First-principles data

We ran PBE0 on chalcopyrite AgAlTe2 and found that its computed VBM–CBM gap is 2.7 eV. In the lab, AgAlTe2 (I-42d) shows a band gap of 2.2 eV (chalcopyrite). When trigonal CuSnSb (space group P3m1) is calculated with DFT (r2SCAN), the density of states within about 0.4 eV of the Fermi energy is 0.389 states/eV per atom.